First-principles data

According to rigid-ion Morse (force field), ordered Sn<sub>0.5</sub>Si<sub>0.5</sub>O<sub>2</sub> in #65 (+0.75% biaxial strain in the (010) plane) has an elastic strain energy of 2.393 meV per atom and a mean in-plane stress σ<sub>∥</sub> (positive = tensile) of 4.989 GPa.

At the CHGNet 0.3.0+D3(BJ) (machine-learned potential) level, Cd<sub>2</sub>AsCl in #160 (-1.2% biaxial strain in the (0001) plane) (remark: doubtful: it relaxed to a cell whose proportions differ from the given one's by over 8%) shows an elastic strain energy of 1.662 meV per atom and a mean in-plane stress σ<sub>∥</sub> (positive = tensile) of -0.843 GPa.